Mg4 S7 Se1 Zn4 in No. 156
functional: r²SCAN
E_form: -1.28 eV per atom